First-principles data

When Eu5Zr3S12 in P-62m is calculated with r2SCAN, the volume is 23 Å³ per atom.

We ran r²SCAN+rVV10 on barium gold arsenide (BaAuAs2) in Cmcm and found that its mean interband ε2 from 800 to 2500 nm is 14.

We ran r²SCAN+rVV10 on BaGeSe3 in Cmce and found that its electron density of states mass is 0.34 m_e, its effective density of conduction states at 300 K is 5e+18 per cm³, its distance to the next conduction band is 0.36 eV, its hole mass is 0.61 m_e, its hole density of states mass is 1.6 m_e and its effective density of valence states at 300 K is 4.9e+19 per cm³.

We ran r2SCAN on KRbTeO3 in P321 and found that its volume is 21 Å³ per atom.

When WPt8 intermetallic in I4/mmm is calculated with r2SCAN, the unscreened plasma energy of free electrons is 5.32 eV, the least unscreened plasma energy over polarisations is 5.21 eV, the plasmonic quality −ε1/ε2 at 633 nm is 0.31, the sunlight absorbed by an opaque piece is 29 %, the daylight through a 10 nm film is 10 % and the width of hyperbolic range is 0.00 eV.

We ran r²SCAN+rVV10 on Rb2(C6HO4Cl2)2(C6H2O4Cl2)·6H2O in P-1 and found that its electrons per atom (filled shells, Rb 4p) is 6.0, its band centre from the valence band top (filled shells, Rb 4p) is -9.36 eV, its electrons per atom (filled shells, H 1s) is 0.4, its band centre from the valence band top (filled shells, H 1s) is -8.01 eV, its electrons per atom (filled shells, C 2p) is 2.2 and its band centre from the valence band top (filled shells, C 2p) is -6.01 eV.

We ran r²SCAN+rVV10 on C2H6CdCl2N10 in P21/c and found that its electron effective mass is 7.40 electron masses.

We ran r²SCAN+rVV10 shifted to the HSE06 gap on K3ScCl6 in P21/c and found that its refractive index at 589 nm (nearly perpendicular to the ab plane) is 1.69, its refractive index at 589 nm (along b) is 1.69 and its refractive index at 589 nm (at 4° from a) is 1.70.